Simulation summary

| crystal | space group | case | method | remark | result |
|---|---|---|---|---|---|
| the reaction SiH2Cl2* → SiHCl2* + H* on Co/Si-terminated CoSi(100) precovered with 1.3 iPr-amd per nm² | - | 1.56 nm² cell, iPr-amd: N,N'-diisopropylacetamidinate | RPBE//rev-vdW-DF2 | the clean surface's value is doubtful; the clean surface's cell may differ in width | difference in gas-referenced transition-state energy between the covered and clean surfaces (covered − clean) 0.50 eV |
| 4H-SiC | P63mc | Ga on Si's site next to Mg on Si's site, 4H polytype, charge 0, spin 3/2, on the hexagonal site of Si and the quasi-cubic site of Si, about Cs symmetry, nucleus: Si with 4 C at 1.82 to 1.89 Å, 1.82 Å from the atom with the most spin, mean of 2 alike | DFT-HSE06 | - | spin density integrated over the atom's Voronoi cell 0.006 electrons; s-projected spin magnetization within the atom's PAW sphere -0.004 electrons; local p-channel spin population (PAW-sphere projection) -0.005 electrons; d-orbital spin population in the atom's PAW sphere 0.011 electrons |
| decomposition of adsorbed Ni(cyclo[C(CHCH3)CHCHCHCH]) to an adsorbed nickel atom and adsorbed cyclo[C(CHCH3)CHCHCHCH] on the aluminum-terminated (10-11) surface of Ni2Al3 | - | - | rev-vdW-DF2 | the surface itself rearranges | transition-state Ni–C bond length for the bond being broken 2.65 Å; magnitude of the TS imaginary frequency with the slab atoms held fixed 84 cm⁻¹; net charge on the adsorbate at the saddle point (Bader partitioning) -3.00 e; ZPVE correction to the forward barrier height -0.04 eV |
| reaction Ru(acac)2(CO)* → Ru(acac)2* + CO* on Al/Ru-terminated RuAl(110) | - | acac: acetylacetonate | RPBE//rev-vdW-DF2 | the barrier may be too low, as DFT didn't follow the whole path | activation barrier relative to the adsorbed reactant 0.63 eV |
| rhombohedral LaAlO3 | - | F_O-V_Al, charge -2, atom: Al with 5 O at 1.83 to 1.90 Å and 1 F at 1.87 Å, 1.9 Å from the defect | r²SCAN ΔSCF | such values missed their lab check, which had only other elements | Al 2p binding energy shift with respect to the pristine bulk 0.11 eV; initial-state contribution to the Al 2p core-level shift relative to the perfect crystal 0.07 eV; final-state contribution to the Al 2p core-level shift relative to the perfect crystal 0.04 eV |
| lone Mn ad-atom on Al(110) | - | - | RPBE | the same calculation in r2SCAN+rVV10 missed its lab check on barriers; the adatom is metastable, as it's lower once it enters or rearranges the surface | minimum activation energy for surface diffusion by hopping 0.557 eV; adatom migration barrier for hopping in the second most favorable direction 1.235 eV; adatom–substrate atom exchange barrier 0.380 eV |
| monolayer MoS2 with an areal density of 8.6 nm⁻² of O substituted on the S sublattice | - | recoil ejection of MoO from the surface, kick along the outward normal to the group MoO as a whole with ligands that it shared with its neighbours, which has 3 Mo-S, 2 Mo-O and 2 O-Mo bonds to the surface and whose Mo lies 1.63 Å below the highest atom, 1.40 nm² cell at 0 K, one trajectory after a recoil of 18.8 eV | r²SCAN molecular dynamics | - | peak restoring force F_max on MoO 8.67 eV/Å; vertical displacement of MoO at maximum force 0.520 Å; off-normal angle of the MoO trajectory as it gets clear of the surface 27 degrees; in-plane centre-of-mass kinetic energy of the MoO group as it comes free 0.50 eV; internal (rotational + vibrational) kinetic energy of the ejected MoO as it comes clear 1.18 eV; slab kinetic energy at the moment of MoO escape 2.91 eV |
| nitrogen dangling bond with three Ga neighbours plus an added F atom, near the interface of Si3N4 grown on the polar faces of GaN | - | 1.1 Å into the GaN from interface 2, the N face, (000-1), of GaN against Si3N4 | DFT-HSE06 | one site in one model; the passivant doesn't stay bonded at the defect; the defect moves or rebonds away from this site; its depth differs with its charge | net spin magnetic moment in charge state -2 0.00 Bohr magnetons; nearest-neighbour distance of the F atom (F–Si), q = -2 1.653 Å; net atomic charge on the F atom from IAO population analysis, charge state -2 -0.56 e |
| isolated Hf adatom at the A-type step (square microfacet) of Cu(111) | - | - | RPBE | the adatom is metastable, as it's lower once it enters or rearranges the surface | ΔE(terrace → step foot) -0.975 eV |
| hydroxylated monoclinic HfO2 (-111) with terminal OH, bridging OH and H2O densities of 2.3, 2.3 and 2.3 nm⁻² respectively | - | reaction O-H* + AlMe2(OiPr) → O-AlMe(OiPr)* + CH4 (first ligand exchange), 1.31 nm² cell | HSE06-D3(BJ)//r²SCAN+rVV10 | r2SCAN+rVV10 missed its lab check on barriers | transition-state energy relative to the separated reactants -1.87 eV; activation energy of the reverse reaction starting from the adsorbed products 2.42 eV |
| BP (space group F-43m) doped with Ge to 1.3×10²¹ cm⁻³ (3.12% substitution of B) | - | periodic array of neutral dopants, at the undoped r2SCAN lattice, no spin-orbit coupling | TASK on r²SCAN geometries | not checked against measurements | number of free electrons per dopant atom 1 |
| H/Ru(0001) (1 ML, fcc hollow) | - | O atom (in C8H21HfO4; bonded to C and Hf; O-C 1.41 Å, O-Hf 1.94 Å; one of 2 alike) of reacted Hf(OEt)4 (turned into C8H21HfO4 (with H from the slab, on Ru)), coverage 0.63 per nm² | r²SCAN+rVV10 | other products may be lower | z coordinate relative to the highest non-hydrogen atom of the slab without adsorbate 3.8 Å |
| Nb segregant at the Ti-terminated Cu(111)/TiN(111) coincidence interface | - | one solute atom per 0.66 nm², matched at 4:3 surface cells, rotated by 30°, TiN strained by -2.4% and -2.4% | DFT-r2SCAN | not checked against measurements; an idealized interface, with no sites tried inside the TiN; the conductor would break within itself first | solute free-surface segregation energy, TiN fracture surface vs bulk Cu substitutional site (negative if favourable) 0.09 eV |
| cubic diamond (C) | - | Mn on C's site, charge 0, spin 1/2, about D2d symmetry, nucleus: C with 3 C at 1.51 Å and 1 Mn at 1.76 Å, 1.76 Å from the atom with the most spin, mean of 4 alike | DFT-HSE06 | - | ¹³C isotropic hyperfine parameter a_iso -24.9 MHz; ¹³C anisotropic hyperfine parameter b (A∥ = a + 2b) -1.75 MHz; spin density integrated over the atom's Voronoi cell -0.032 electrons; s-projected spin magnetization within the atom's PAW sphere -0.004 electrons; local p-channel spin population (PAW-sphere projection) -0.033 electrons |
| hydroxylated α-cristobalite SiO2(101) (single silanols, 4.9 OH/nm²) | - | O atom (in C6H18N3O3Zr; bonded to 2 O; accepting an H bond from O) of the adsorbed product of the step O-Zr(NMe2)3* + O3 → O-Zr(NMe2)2(NMeCH2-OOOH)* (earlier: Zr(NMe2)4 binds at O-H and loses NMe2 as HNMe2), coverage 0.61 per nm² | r²SCAN ΔSCF on r²SCAN+rVV10 geometries | its lab check passed, but had no case like this; the product may have lower forms | initial-state O 1s chemical shift referenced to the substrate signal 3.31 eV |
| hydrogen-terminated 4H-SiC(11-20) surface | - | neutral As atom on Si's site, 1.07 nm² cell | r²SCAN+rVV10 | charges from the smooth valence density | Bader charge of the As atom (in the top atomic layer) 0.96 e; Bader charge of the As atom (in the second atomic layer) 1.31 e; Bader charge of the As atom (in the third atomic layer) 1.27 e; Bader charge of the As atom (in the fourth atomic layer) 1.29 e; Bader charge of the As atom (in the fifth atomic layer) 1.29 e; Bader charge of the As atom (in the top atomic layer, without that site's H) 0.83 e |